DFT results

[transition-state theory on optB88-vdW//r²SCAN+rVV10] amorphous MoO3 slab with a surface OH density of 4.1 per nm², modeling the native oxide on molybdenum, reaction O-H* + MoO2Br2 → O-MoO2Br* + HBr, A = 1.46 nm², P = 10 Pa (remark: r2SCAN+rVV10 missed its lab check on sticking probabilities; an upper limit; from a constrained structure, not a true saddle; one patch of a glass that a learned potential made; with estimated vibrations): log10 of net reaction events per site per second at 150 °C, disregarding competing reactions = -1.6, log10 of net reaction events per site per second at 250 °C, disregarding competing reactions = -1.5, log10 of net reaction events per site per second at 350 °C, disregarding competing reactions = -1.4, log10 of net reaction events per site per second at 450 °C, disregarding competing reactions = -1.3
[DFT-r2SCAN] interstitial H near SiO2 on Si-strained Si0.75Ge0.25(001), 2.0 Å into the amorphous SiO2 from interface 2, bonded to 1 O at charge +1, bonded to 1 H at charge -1, Fermi level at the VBM of Si0.75Ge0.25, against H2 molecules (remark: one site in one model; the defect moves or rebonds away from this site; not checked against measurements): E_form(q = 0) = 1.29 eV
[r²SCAN+rVV10//rev-vdW-DF2] TiP [P63/mmc] (remark: not checked against measurements): harmonic formation enthalpy at 298 K relative to solid Ti and black P = -1.343 eV atom⁻¹
[HSE06 on r²SCAN geometries] amorphous 1:2:1 indium-gallium-zinc oxide, O atom (bonded to 2 Ga and 1 Zn; 3.83 Å from the defect) at an O vacancy holding one H (charge -1; as H on metal; the missing O was bonded to 1 In, 1 Ga and 1 Zn; nearest metals In at 2.0 Å, Zn at 2.1 Å, Ga at 2.6 Å, Ga at 3.2 Å and Zn at 3.5 Å) (remark: such values missed their lab check; a learned potential made the glass; metals trap two of the electrons, and in HSE06 such forms are almost never as stable as charge +1; includes a lasting rearrangement of the glass): C_Q (e²qQ/h) of ¹⁷O = 5.71 MHz
[B3LYP-D4/C-PCM] first transition state of Ga-P bond breaking in the wet etching of GaP by aqueous OH⁻ (cluster model Ga(OH)2(H2O)-PH2), 6 further explicit waters, etchant at 1 mol/L, hydrolysis; at this point: Ga-P breaks: Ga-P bond distance (bond to the leaving group) = 3.514 Å, magnitude of the imaginary frequency ν‡ = 56 1/cm
[r²SCAN+rVV10] hydroxylated monoclinic HfO2(-111), with 2.3 terminal OH and 2.3 bridging OH per nm², N atom (bonded to 2 C and Zr; accepting an H bond from O; one of 2 alike) of intact adsorbed ZrCp(NMe2)3, coverage 0.76 per nm²: bonded N–C distance = 1.45 Å, bonded N–Zr distance = 2.06 Å, r(H···A) as hydrogen-bond acceptor from O–H = 2.28 Å, z − z(top heavy atom of the adsorbate-free surface) = 1.9 Å
[DFT-HSE06] β-Si3N4, O interstitial defect, lowest-energy configuration for each charge state (remark: not checked against measurements): defect relaxation volume for q = 0 = 2.6 Å³, strain derivative of the formation energy in charge state 0 under tensile biaxial strain in the (001) plane = -43 meV/%, minimum ∂E_form/∂ε over orientations, uniaxial tension along [100] with lateral relaxation, charge state 0 = -77 meV/%, strain derivative of the defect formation energy for uniaxial stress along [100] (tensile strain positive), charge state 0, maximum over defect orientations = 34 meV/%
[harmonic transition-state theory on RPBE//rev-vdW-DF2] SiCl2F(a) → SiClF(a) + Cl(a) on the Si-terminated (112) face of the tetragonal polymorph of WSi2 (remark: the saddle has no imaginary mode on a rigid slab; the surface itself rearranges): lg(k_fwd/s⁻¹) at 200 °C = 7.4, lg(k_fwd/s⁻¹) at 300 °C = 8.2, lg(k_fwd/s⁻¹) at 400 °C = 8.8, log10 of the site-normalized backward rate constant in s⁻¹ at unit coverages, 300 °C = 7.0
[r²SCAN+rVV10] Ge(111):Cl (1 Cl per top Ge), etch step (*Ge)3GeCl + NH3(g) → (*Ge)3Ge(NH2) + HCl(g) (NH3 replacing Cl), 1.25 nm² supercell (remark: not checked against measurements; other bonds change too): E(separated products) − E(separated reactants) = 0.60 eV, final-state energy relative to the separated reactants (products still adsorbed) = 0.31 eV, E_des of the gaseous product = 0.29 eV
[RPBE on rescaled rev-vdW-DF2 geometries] C in place of one Si atom 4.2 Å below the Si-terminated TaSi2(10-12) surface (remark: the same calculation in rev-vdW-DF2 missed its lab check on pure metals): energy cost of replacing one silicon atom by carbon, relative to gaseous CH4 less 2 H2 and to solid silicon = 4.56 eV
[ωB97M-V/SMD//B3LYP-D4] aqueous-phase oxidation of Si(GeH3)(OH)2-GeH3 (a cluster representing SiGe) at the Si-Ge bond by the HO2⁻ ion, stepwise oxidation mechanism, 3 additional explicit waters, etchant concentration 1 mol/L (remark: this method missed its lab check; the change with temperature is unreliable; ωB97M-V's barriers for Ge and SiGe are far above those from measured etch rates): Gibbs energy of activation at 80 °C taken as the largest increase from the reactants or any preceding minimum = 35.0 kJ mol⁻¹, log10 of the per-bond transition state theory rate in s⁻¹ at 80 °C in 1 M etchant = 7.7
[DFT-r2SCAN] amorphous 1:1:2 indium-gallium-zinc oxide, 18 In atoms, melt-quench model no. 3, without defects (remark: not checked against measurements; a learned potential made the glass): standard deviation of per-atom In 1s binding-energy shifts in the initial-state approximation = 0.29 eV, most negative In 1s core-level binding-energy shift from the average (initial-state approximation) = -0.65 eV, largest positive deviation of the initial-state In 1s core-electron binding energy (CEBE) from its mean over the atoms = 0.40 eV
[rev-vdW-DF2] bilayer of H-WSTe (Te-W-S from the bottom) on MoSe2 in AbA AcA stacking, stacking order: bottom → top, anions: uppercase, in-plane lattices: strained to match (remark: not checked against measurements; sensitive to the choice of valence shells): ΔE_tot w.r.t. AbA BaB stacking = 83.45 meV per unit cell, interlayer distance between facing atomic planes = 3.916 Å
[rev-vdW-DF2] bare α-Al2O3(0001), ordered monolayer of the alcohol C12H26O (R-OH → RO* + H*, R = dodecyl, H* on a surface anion), 2.56 molecules per nm², 1 per cell (remark: this kind of calculation missed its lab check): monolayer thickness d between the uppermost atoms of the uncoated substrate and of the molecules, neglecting H = 8.7 Å
[DFT-r2SCAN] amorphous InGaZnO4 (cooled at 270 K/ps), O atom (bonded to 1 In, 1 Ga and 2 Zn; 2.91 Å from the defect) at an O vacancy (charge 0; the missing O was bonded to 1 In, 1 Ga and 2 Zn; nearest metals Ga at 1.5 Å, Zn at 1.8 Å, In at 2.3 Å, Zn at 2.6 Å and Ga at 3.4 Å) (remark: such values missed their lab check; a learned potential made the glass; the structure isn't a minimum in HSE06; includes a lasting rearrangement of the glass; the sign means little, as η is near 1): C_Q (e²qQ/h) of ¹⁷O = 2.34 MHz, EFG asymmetry parameter η = 0.94
[B2GP-PLYP-D3(BJ)//ωB97X-D3(BJ)] gas-phase bond fission of SbH2Cl yielding SbHCl + H (remark: not checked against measurements): BDE at 0 K = 2.61 eV
[r²SCAN+rVV10] (2×1) Si0.5Ge0.5(100) with one chlorine atom chemisorbed on each atom of the surface dimers, etch step (*Ge)2(*SiCl)GeCl + H(g) → (*Ge)(*SiCl)GeHCl + *Ge• (H• breaking the Ge-Ge back bond), at a site with one Ge that starts bonded to Cl at 2.16, Ge at 2.44, Ge at 2.45 and Si at 2.47 Å, whose 2.45 Å bond breaks, 1.22 nm² cell (remark: its k-points omit Γ, so the gap may be too wide; one random arrangement of the alloy): highest occupied level of the slab relative to the vacuum level before reaction = -6.30 eV, lowest unoccupied level of the slab relative to the vacuum level before reaction = -4.82 eV
[r²SCAN+rVV10//rev-vdW-DF2] HCN/Rh(111) adsorption system (remark: the same calculation in rev-vdW-DF2 missed its lab check on binding energies; the slab's lower magnetic state isn't used): harmonic free energy of adsorption at 10 Pa and 200 °C = -0.57 eV, harmonic free energy of adsorption at 10 Pa and 300 °C = -0.32 eV, harmonic free energy of adsorption at 10 Pa and 400 °C = -0.07 eV
[ωB97M-V//ωB97X-D3(BJ)] gaseous SeH(OMe), name: hydrido(methoxo)selenium: selenium 4p content of the orbital vacated by vertical electron removal = 88 %, oxygen 2p content of the orbital vacated by vertical electron removal = 8 %, rms radius of the orbital vacated by ionization without geometry relaxation = 1.5 Å
[rev-vdW-DF2] acac* + CH3OH* → Hacac* + CH3O* on Ru(0001), Hacac: acetylacetone (enol), acac: acetylacetonate: O-H bond length in the transition state (breaking bond) = 1.18 Å, forming O-H bond distance at the TS = 1.23 Å, imaginary frequency of the transition state (magnitude, rigid slab) = 448 1/cm, net Bader charge of the adsorbate at the transition state = -1.04 e, ZPE correction to Ea,fwd = -0.12 eV
[transition-state theory on optB88-vdW//r²SCAN+rVV10] pristine TiN(100), reaction [C5H4N]* + Mo(NtBu)2(NMe2)2 → NMe2* + [C5H4N]Mo(NtBu)2(NMe2)* (Mo(NtBu)2(NMe2)2 = bis(tert-butylimido)bis(dimethylamido)molybdenum) at a full inhibitor layer of pyridine (bound by pyridine → C5H4N* + ½ H2; 4.5 per nm²), less one molecule per cell,, A = 1.78 nm², P = 10 Pa (remark: not checked against measurements; from a constrained structure, not a true saddle; the final products' energy is unknown; with estimated vibrations): log10 of net reaction events per site per second at 150 °C, disregarding competing reactions = -45.0, log10 of net reaction events per site per second at 250 °C, disregarding competing reactions = -37.8, log10 of net reaction events per site per second at 350 °C, disregarding competing reactions = -32.9
[HSE06 ΔSCF on r²SCAN+rVV10 geometries] non-crystalline SiO2 carrying 4.1 OH per nm² of surface, C atom (in a molecule with no bond to the surface; bonded to H and 2 N; C-N 1.32 to 1.36 Å) of intact adsorbed 1,2,4-triazole, θ = 0.69 nm⁻² (remark: its lab check passed, but had no case like this; one small patch, and a learned potential made the glass; the surface is metastable, as it has a lower form): C 1s core ionization energy (relative to the vacuum level of the surface with no adsorbate, calibrated using one experimental peak) = 292.43 eV
[rev-vdW-DF2//r²SCAN+rVV10] Si(100)-(2×1) with one H on each dimer atom and adsorbed WCl6, molecularly adsorbed at 0.85 per nm² (remark: not checked against measurements; the gap nearly closes, so it's sensitive to the cell and method): Ead (negative values indicate attraction to the surface) = -0.56 eV
[r²SCAN+rVV10 on rescaled rev-vdW-DF2 geometries] substitutional Mo at the Nb site 0.7 Å below the Si-terminated NbSi2(10-12) surface (remark: the same calculation in rev-vdW-DF2 missed its lab check on pure metals): Mo_Nb defect formation energy with chemical potentials from solid Mo and solid Nb = 0.17 eV, seg. energy (ref. like site at depth 4.1 Å, negative favors this site) = -0.20 eV
[B2GP-PLYP-D3(BJ)//ωB97X-D3(BJ)] gas-phase dissociative electron attachment e⁻ + MeOCH2CH2OMe → CH3OCH2CH2O⁻ + CH3, parent molecule: 1,2-dimethoxyethane (remark: not checked against measurements): 0 K thermochemical threshold energy = 1.55 eV
[CCSD(T)//PBE0-D3(BJ)] the gas-phase reaction [Ga(NHMe)3]2 → 2 Ga(NHMe)3 (remark: not checked against measurements): ΔH_298K of dissociation = 172.6 kJ mol⁻¹
[a mean-field microkinetic model on optB88-vdW//rev-vdW-DF2 (worse than guessing on published processes)] thermal ALD of Mo on Mo(110) from Mo(PhEt)2, then O2, then NH3, doses: 10 Pa for 2 s then 100 Pa for 10 s then 100 Pa for 10 s, with 5 s purges, PhEt: ethylbenzene (remark: this model missed its lab check; the model has no sink for the precursor's carbon, so any that stays limits growth; no sign that the precursor is stable; saturation is unsure, as dense layers rebuild the surface): maximum ALD window temperature in a 50–400 °C scan = 400 °C
[r²SCAN on r²SCAN+rVV10 geometries] a-SiOₓ (x = 1.75, Si40O70 model), one H2 molecule, in the ring of 8 Si and 7 O forming one cell's limiting constriction, whose centre lies 2.58 Å from the nearest atom of the undistorted network, shortest contact 2.63 Å for H···O (remark: not checked against measurements; the glass is a bond-switching model): Ea for permeation (highest transition state on the easiest route through the glass vs. the free gas) = 0.18 eV, activation energy for diffusion, from the most stable site to the top of the easiest path through the glass = 0.23 eV
[ωB97M-V//ωB97X-D3(BJ)] Br⁺ loss from the rearranged gas-phase NiHBr⁺ ion to give NiH (remark: not checked against measurements): dissociation energy at 0 K = 6.30 eV
[r²SCAN+rVV10] wurtzite GaN with 4.17% Li and 8.33% Zr on the cation sublattice, cell and ions relaxed to zero stress, one Ga42Zr4Li2N48 SQS cell, single ferroelectric domain: clamped-ion piezoelectric constant e33 = -0.90 C m⁻², e33 − e33^(0), with e33^(0) the clamped-ion term = 1.99 C m⁻², clamped-ion elastic stiffness constant c33 = 425 GPa
[r²SCAN+rVV10] H-capped 4H-SiC(000-1), neutral Sn atom on Si's site, 0.98 nm² surface cell (remark: charges from the smooth valence density): Bader charge of the Sn atom (in the second atomic layer) = 1.54 e, Bader charge of the Sn atom (in the fourth atomic layer) = 1.57 e, Bader charge of the Sn atom (in the sixth atomic layer) = 1.53 e
[ωB97X-D3(BJ)] the gas-phase protolysis RhCp(CO)2 + N2H4 → Rh(NH2NH)(CO)2 + CpH: molar reaction entropy ΔrS at T = 298 K and p = 1 bar = 6.6 J/(mol K), zero-point energy difference (products minus reactants) = -1.7 kJ mol⁻¹